Calculated properties

Crystal	Symmetry	System	Theory	Remark	Defect formation enthalpy ΔH_f [eV]
NaLiTaNbO6	No. 146	neutral O vacancy defect (VO) (3-fold site), 40-atom cell, from the pure elements	LDA	doubtful: it includes the strain energy of another functional's geometry	6.85
ZrCuSiAs	No. 129	neutral Zr antisite on the Si site (ZrSi), 32-atom cell, from the pure elements	MACE-MPA-0 (machine-learned potential)	-	2.17
SnSSe	No. 74	neutral Sn antisite on the Se site (SnSe), 24-atom cell, from the pure elements	PBEsol	-	0.88
ReO3-type AlF3	-	neutral F self-interstitial (F_i), 32-atom cell, F-rich	PBEsol	-	1.62
AgInSe2	No. 129	neutral Ag vacancy defect (VAg), 32-atom cell, from the pure elements	PBEsol	doubtful	0.41
Rb2Hf2O5	No. 123	neutral O vacancy defect (VO) (4-fold site), 36-atom cell, from the pure elements	AM05	doubtful: it includes the strain energy of another functional's geometry	6.27
NbSeTe	No. 8	neutral Te antisite on the Nb site (TeNb) (next to 2 Se and 4 Te), 27-atom cell, from the pure elements	PET-MAD-S 1.6 (machine-learned potential)	doubtful: it includes the strain energy of another functional's geometry	4.32
BaSrTi2O6	P4mm	neutral Ti vacancy (6-fold site), 40-atom cell, from the pure elements	LAK	doubtful: it includes the strain energy of another functional's geometry	15.65
GeSi2O6	No. 5	neutral Ge vacancy defect (VGe), 36-atom cell, from the pure elements	PBEsol	-	12.85
Na3SbO3	I-43m	neutral Sb vacancy, 28-atom cell, from the pure elements	MACE-MPA-0 (machine-learned potential)	-	7.06
SnGe13Si2	P3m1	neutral H interstitial, 64-atom cell, from the pure elements	PBE	-	1.19
TiWTaC3	No. 44	neutral W vacancy defect (VW), 30-atom cell, from the pure elements	rSCAN	doubtful: it includes the strain energy of another functional's geometry	2.81